Simulation summary

Pt7Ag5 [Pmm2], Au substituting for Pt (site 1 of 5), 1 in 21 by r2SCAN+SOC (remark: doubtful: it includes the strain energy of another functional's geometry) -> substitution energy E_sub -0.07 eV
Co1 Mg2 Sn1 [P6_3/mmc], substitutional In impurity at the Sn site, 1 in 8 by HSE06 (remark: doubtful: it includes the strain energy of another functional's geometry) -> substitution energy E_sub 0.70 eV
A15 V3Sb [Pm-3n], As substituting for Sb, 1 in 8 by MS0 (remark: doubtful: it includes the strain energy of another functional's geometry) -> substitution energy E_sub -0.67 eV
Al4 Ga3 Sr2 Zn1 [P-4m2], substitutional Hg impurity at the Ga site (4-fold site), 1 in 12 by optB86b-vdW (remark: doubtful: it includes the strain energy of another functional's geometry) -> substitution energy E_sub 0.23 eV
Ag1 In1 Te4 Zn2 [I-42m], substitutional Au impurity at the Zn site, 1 in 8 by r2SCAN+SOC (remark: doubtful: it includes the strain energy of another functional's geometry) -> substitution energy E_sub 1.34 eV
K2TeBr6 (potassium hexabromotellurate(IV)) [P2_1/c], substitutional S impurity at the Br site (site 2 of 3), 1 in 24 by r²SCAN -> substitution energy E_sub 2.19 eV
CaB4O7 (calcium tetraborate) [Pmn2_1], substitutional Sb impurity at the Ca site, 1 in 4 by r2SCAN+D3(BJ)-ATM -> substitution energy E_sub 8.04 eV
Mg7 Sn1 [I4/mmm], substitutional Al impurity at the Sn site, 1 in 9 by HSE06 -> substitution energy E_sub 0.56 eV
Au1 Cu1 O2 [I4_122], substitutional Cd impurity at the Au site, 1 in 8 by LDA (remark: doubtful: it includes the strain energy of another functional's geometry) -> substitution energy E_sub -1.88 eV
MgB4 (magnesium tetraboride) [Pnma], substitutional Sr impurity at the Mg site, 1 in 8 by PBEsol -> substitution energy E_sub 0.15 eV
Ag5 Al6 [C2/m], substitutional Ge impurity at the Al site (next to 2 Ag and 10 Al), 1 in 18 by LDA (remark: doubtful: it includes the strain energy of another functional's geometry) -> substitution energy E_sub 0.27 eV
LiNbO2 (lithium niobite) [P6_3/mmc], substitutional Pb impurity at the Nb site, 1 in 8 by MACE-MPA-0 (machine-learned potential) -> substitution energy E_sub 5.04 eV